1. two-atom system of uncharged P and Hg in free space, head-on approach along the lowest potential curve found, at the stated c.m. energy: scalar-relativistic LDA (remark: not checked against measurements) internuclear separation at closest approach for E = 1 eV 1.926 Å, internuclear separation at closest approach for E = 3 eV 1.785 Å, internuclear separation at closest approach for E = 10 eV 1.569 Å, internuclear separation at closest approach for E = 30 eV 1.334 Å, internuclear separation at closest approach for E = 100 eV 1.064 Å, internuclear separation at closest approach for E = 300 eV 0.833 Å